DFT results

Within PET-OMat-S+D3(BJ) (machine-learned potential), a two-dimensional crystal of ZrSnS$_4$ (space group P2/m, no. 10) (1L) is found to have a cleavage energy E$_{cl}$ of 0.36 J m-2.
A two-dimensional crystal of Sn$_2$S$_3$Se (space group Pm, no. 6) (1L) was studied in rev-vdW-DF2, where its cleavage energy E$_{cl}$ equals 0.33 J m-2.
A two-dimensional crystal of CdCl2-type NiCl$_2$ (2 monolayers) was studied in PBE+D3(BJ), where its cleavage energy E$_{cl}$ equals 0.24 J m-2.
Within LDA, a two-dimensional crystal of HfTe$_2$ (space group P$\bar{3}$m1, no. 164) (1L) is found to have a cleavage energy E$_{cl}$ of 0.36 J m-2.
A two-dimensional crystal of 3R-MoS$_2$ (3 monolayers) was studied in PET-OMat-S+D3(BJ) (machine-learned potential), where its cleavage energy E$_{cl}$ equals 0.49 J m-2.
Within PBE+D3(BJ), a two-dimensional crystal of GaS (space group R$\bar{3}$m, no. 166) (2 monolayers) is found to have a cleavage energy E$_{cl}$ of 0.29 J m-2.
A two-dimensional crystal of SnSb$_2$Te$_4$ (space group R$\bar{3}$m, no. 166) (2 monolayers) was studied in LDA, where its cleavage energy E$_{cl}$ equals 0.31 J m-2.
A sheet of InGaSSe (space group R3m) (1 layer) was studied in PBE+D3(BJ), where its cleavage energy E$_{cl}$ equals 0.31 J m-2.